Calculated properties

* ordered Pt$_{3}$In$_{0.75}$Al$_{0.25}$ in P4/mmm: r2SCAN meta-GGA number of electrons in occupied 3p states per Al atom 2.1, E$_{F}$-referenced center of mass of the occupied Al 3p partial DOS -5.01 eV
* Ti$_{2}$Mo$_{6}$Al in C2/m: r2SCAN meta-GGA number of electrons in occupied 3d states per Ti atom 2.8, E$_{F}$-referenced center of mass of the occupied Ti 3d partial DOS -1.75 eV, number of electrons in occupied 4d states per Mo atom 5.3, E$_{F}$-referenced center of mass of the occupied Mo 4d partial DOS -2.39 eV, number of electrons in occupied 3p states per Al atom 2.3, E$_{F}$-referenced center of mass of the occupied Al 3p partial DOS -2.96 eV
* CdInSnCl$_{5}$ in C2/c: r2SCAN+rVV10 number of electrons in occupied 4d states per Cd atom 10, VBM-referenced center of mass of the occupied Cd 4d partial DOS -7.95 eV, number of electrons in occupied 5s states per In atom 2.0, VBM-referenced center of mass of the occupied In 5s partial DOS -1.95 eV, number of electrons in occupied 5p states per In atom 0.7, number of electrons in occupied 5s states per Sn atom 2.0
* KMnSbI$_{6}$ in P312: r2SCAN+U+rVV10 number of electrons in occupied 3p states per K atom 6.0, VBM-referenced center of mass of the occupied K 3p partial DOS -13.03 eV, number of electrons in occupied 3d states per Mn atom 5.3, VBM-referenced center of mass of the occupied Mn 3d partial DOS -3.69 eV, number of electrons in occupied 5s states per Sb atom 2.0, VBM-referenced center of mass of the occupied Sb 5s partial DOS -7.91 eV
* RuBiSb in P2$_{1}$/c: r2SCAN meta-GGA number of electrons in occupied 4d states per Ru atom 7.5, VBM-referenced center of mass of the occupied Ru 4d partial DOS -2.17 eV, number of electrons in occupied 6s states per Bi atom 1.7, VBM-referenced center of mass of the occupied Bi 6s partial DOS -11.03 eV, number of electrons in occupied 6p states per Bi atom 3.1, VBM-referenced center of mass of the occupied Bi 6p partial DOS -3.02 eV
* La$_{4}$Pt$_{6}$O$_{19}$ in I23: r2SCAN meta-GGA number of electrons in occupied 2p states per O atom 4.8, E$_{F}$-referenced center of mass of the occupied O 2p partial DOS -3.56 eV
* TiNi in I4/mmm: r2SCAN meta-GGA number of electrons in occupied 3d states per Ti atom 3.0, E$_{F}$-referenced center of mass of the occupied Ti 3d partial DOS -2.16 eV, number of electrons in occupied 3d states per Ni atom 8.8, E$_{F}$-referenced center of mass of the occupied Ni 3d partial DOS -2.45 eV
* orthorhombic RbSrSnSe3 in No. 63: r2SCAN+rVV10 number of electrons in occupied 4p states per Rb atom 6.0, E$_{F}$-referenced center of mass of the occupied Rb 4p partial DOS -11.75 eV, number of electrons in occupied 5s states per Sn atom 1.5, E$_{F}$-referenced center of mass of the occupied Sn 5s partial DOS -7.72 eV, number of electrons in occupied 5p states per Sn atom 2.2, number of electrons in occupied 4p states per Se atom 4.9
* La2CeYN4 in P2/m: r2SCAN meta-GGA number of electrons in occupied 5d states per La atom 1.5, E$_{F}$-referenced center of mass of the occupied La 5d partial DOS -2.61 eV, number of electrons in occupied 4f states per La atom 0.2, E$_{F}$-referenced center of mass of the occupied La 4f partial DOS -2.37 eV, number of electrons in occupied 5d states per Ce atom 1.7, E$_{F}$-referenced center of mass of the occupied Ce 5d partial DOS -2.90 eV
* Rb$_{2}$Na$_{12}$Te$_{7}$ in P$\bar{6}$: r2SCAN+rVV10 number of electrons in occupied 4p states per Rb atom 6.0, VBM-referenced center of mass of the occupied Rb 4p partial DOS -11.01 eV, number of electrons in occupied 5s states per Te atom 1.8, VBM-referenced center of mass of the occupied Te 5s partial DOS -9.39 eV, number of electrons in occupied 5p states per Te atom 5.3, VBM-referenced center of mass of the occupied Te 5p partial DOS -0.93 eV
* Fr$_{2}$RaP$_{2}$O$_{6}$ in R$\bar{3}$m: r2SCAN meta-GGA number of electrons in occupied 3p states per P atom 1.5, VBM-referenced center of mass of the occupied P 3p partial DOS -5.00 eV, number of electrons in occupied 2p states per O atom 5.2, VBM-referenced center of mass of the occupied O 2p partial DOS -2.62 eV
* BaAgMgF6 in C2/m: r2SCAN meta-GGA number of electrons in occupied 4d states per Ag atom 9.3, VBM-referenced center of mass of the occupied Ag 4d partial DOS -2.19 eV, number of electrons in occupied 5p states per Ba atom 5.9, VBM-referenced center of mass of the occupied Ba 5p partial DOS -9.52 eV, number of electrons in occupied 2p states per F atom 5.8, VBM-referenced center of mass of the occupied F 2p partial DOS -2.34 eV
* LaZrSb$_{2}$ in R$\bar{3}$m: r2SCAN+rVV10 number of electrons in occupied 5d states per La atom 2.2, number of electrons in occupied 4f states per La atom 0.2, E$_{F}$-referenced center of mass of the occupied La 4f partial DOS -1.68 eV, number of electrons in occupied 4d states per Zr atom 3.0, E$_{F}$-referenced center of mass of the occupied Zr 4d partial DOS -2.59 eV, number of electrons in occupied 5s states per Sb atom 1.5
* Sc$_{2}$W$_{4}$Zn$_{3}$C$_{3}$ in C2/c: r2SCAN meta-GGA number of electrons in occupied 3d states per Sc atom 2.0, E$_{F}$-referenced center of mass of the occupied Sc 3d partial DOS -2.64 eV, number of electrons in occupied 5d states per W atom 5.0, E$_{F}$-referenced center of mass of the occupied W 5d partial DOS -3.63 eV, number of electrons in occupied 3d states per Zn atom 9.9, E$_{F}$-referenced center of mass of the occupied Zn 3d partial DOS -7.44 eV
* K$_{3}$Zn$_{2}$SnF$_{9}$ in P$\bar{3}$m1: r2SCAN meta-GGA number of electrons in occupied 3p states per K atom 6.0, VBM-referenced center of mass of the occupied K 3p partial DOS -12.88 eV, number of electrons in occupied 3d states per Zn atom 10, VBM-referenced center of mass of the occupied Zn 3d partial DOS -4.92 eV, number of electrons in occupied 5s states per Sn atom 1.8, VBM-referenced center of mass of the occupied Sn 5s partial DOS -3.54 eV
* Y$_{2}$HfAs$_{3}$ in P$\bar{3}$m1: r2SCAN meta-GGA number of electrons in occupied 4d states per Y atom 2.0, number of electrons in occupied 5d states per Hf atom 2.9, number of electrons in occupied 4s states per As atom 1.5, E$_{F}$-referenced center of mass of the occupied As 4s partial DOS -11.40 eV, number of electrons in occupied 4p states per As atom 3.9, E$_{F}$-referenced center of mass of the occupied As 4p partial DOS -3.35 eV